bare Cu(111), ordered monolayer of the carboxylic acid C12H24O2 (R-COOH → RCOO* + ½ H2, R = undecyl), 4.55 molecules per nm², 1 per cell | optB88-vdW on rev-vdW-DF2 geometries (remark: not checked against measurements) | reaction energy per molecule (from the uncoated surface and the gas, negative if favourable) -1.96 eV